According to TASK, a (110)-oriented surface of antifluorite dimagnesium carbide (3.8 Å film) has a conduction band minimum below the vacuum level of 2.83 eV. At the HSE12 level, substitutional Li on the Mg site (Li_Mg) in Sr2MgZn [Fm-3m, No. 225] (1 in 8) shows a density of states N(E) averaged over approximately EF ± 0.4 eV of 0.660 states/eV per atom. According to DFT (PBEsol), Rb substituting for Cs in CsK2Sb [Fm-3m] (1 in 8) has an energy of substitution of 0.09 eV. According to HSE06 hybrid DFT, a (010)-oriented surface of K2HgSeTe [P21/m, No. 11] (9.1 Å film) has a computed band gap of 2.64 eV. According to rVV10, a two-dimensional crystal of tin(II) sulfide (SnS) [Cmc21, No. 36] (2 layers) has a cleavage energy of 0.54 J/m^2. According to DFT (PBEsol), NbW3C4 [Fmm2] has a volume of 10.5 Å^3/atom. According to SOGGA, a (100)-oriented surface of Zn2NBr [Pna21, No. 33] (15.5 Å film) has a conduction band minimum below the vacuum level of 4.13 eV. At the MGGAC level, the (100) surface of Ta2VO6 [P42/mnm] (9.5 Å film) (remark: not the ground state) shows a net magnetization of 0.33 μ_B/atom. At the HSE06 hybrid DFT level, the (001) surface of La3IrPt [C2/m] (9.4 Å film) (remark: doubtful: it includes the strain energy of another functional's geometry) shows a surface energy of 0.52 J/m^2. According to r2SCAN meta-GGA, TiMn2Pt3 [Cmmm, No. 65] (remark: not the ground state; doubtful; without LO-TO splitting) has a highest-frequency Γ mode without LO–TO splitting of 278 cm-1. According to PET-OMAD-S (machine-learned potential), a neutral C-on-N antisite defect (C_N) in Sc8CN3S3 [R-3m, No. 166] (60-atom cell, from the pure elements) has a formation energy of 2.47 eV. According to DFT (PBEsol), Hf6Sn2Ge [P-62m, No. 189] has a volume of 20.7 Å^3/atom. According to r2SCAN+SOC, a neutral vacant Al site (Va_Al) (8-fold site) in PtCu2Al2 [P3m1, No. 156] (30-atom cell) has a density of states N(E) averaged over approximately EF ± 0.4 eV of 0.334 states/eV per atom. According to HSE06 hybrid DFT, a neutral native Sb interstitial (Sb_i) in In3AlP3Sb [Pm, No. 6] (32-atom cell) (remark: doubtful: a hybrid seldom loses a moment, so this one has probably kept a false state from its start) has a computed width of the largest electronic gap close to EF of 0.539 eV, a computed HOMO-LUMO energy gap ΔEHL of 0.000 eV, a total magnetic moment per cell of 0.000 μ_B and a highest spin magnetic moment among all atomic sites of 0.000 μ_B. At the r2SCAN meta-GGA level, Rh3NiGa2 [P4/mmm, No. 123] shows an a-axis lattice constant of 2.989 Å, a unit-cell parameter c of 8.840 Å, a density ρ of 10.65 g cm⁻³, an average nearest-neighbour interatomic distance of 2.565 Å and a closest atom–atom distance of 2.552 Å. At the DFT (PBEsol) level, substitutional In on the Al site (In_Al) (site 6 of 7) in Al7P5As2 [Cm, No. 8] (1 in 21) shows an energy of substitution of 0.75 eV.